First-principles data

WC predicts that AgGeP (R3m, no. 160) (remark: doubtful: it includes the strain energy of another functional's geometry) has a ΔHf of 0.2 eV atom⁻¹.
DFT (r2SCAN) gives In5N4Sb (R3m, no. 160) a ΔHf of 0.0 eV atom⁻¹.